Formula, Space group, Case, Functional, Calculated bandgap [eV]
Hf2TiAl3, P63/mmc, "(10-10) surface, 13.9 Å film", r2SCAN+SOC, 0.0